First-principles data

| Formula | Space group | Theory | Result |
|---|---|---|---|
| Rh2CuAl | Fm-3m | revTPSS | density of states within about 0.2 eV of the Fermi energy 0.956 states/eV per atom; mean magnitude of the group velocity on the Fermi surface 3.590 10⁵ m/s |
| antiperovskite La3InO | - | r²SCAN | volume per atom 26.3 Å^3/atom |